Calculated properties

## bare (110) surface of NiAl, ordered monolayer of the thiol C11H22S (R-SH → RS* + ½ H2, R = undec-10-enyl), 3.46 molecules per nm², 2 per cell
optB88-vdW on rev-vdW-DF2 geometries results
remark: not checked against measurements; noisy by about 0.05 eV
bare-substrate work function: 4.90 eV